Calculated properties

- delafossite AlCuO$_2$ (space group No. 166): AM05 (remark: doubtful: it includes the strain energy of another functional's geometry) ΔE$_f$ -2.06 eV atom⁻¹
- PbS$_4$Sn (space group No. 14): r2SCAN meta-GGA (remark: doubtful: the cell and its end members may not have kept one structure) alloy formation enthalpy from the Pa$\bar{3}$ parent compounds PbS$_2$ and SnS$_2$ -0.787 meV/atom